amorphous In-Ga-Zn oxide (In:Ga:Zn = 4:1:1), O atom (bonded to 3 In at 2.05 to 2.22 Å), defect-free, quenched sample 7 by DFT (r2SCAN) (remark: such values missed their lab check; a learned potential made the glass) => C_Q (e²qQ/h) of ¹⁷O 5.68 MHz, asymmetry parameter of the nuclear quadrupole interaction 0.60
amorphous-phase InGaZnO$_{4}$, O atom (bonded to 1 In, 1 Ga and 1 Zn; 3.22 Å from the defect) at an O vacancy (charge +2; the missing O was bonded to 2 In and 2 Ga; nearest metals In at 2.2 Å, Ga at 2.3 Å, Ga at 2.4 Å, In at 2.7 Å and Ga at 3.3 Å) by DFT (r2SCAN) (remark: such values missed their lab check; a learned potential made the glass; the sign means little, as η is near 1) => C_Q (e²qQ/h) of ¹⁷O 4.06 MHz, asymmetry parameter of the nuclear quadrupole interaction 0.94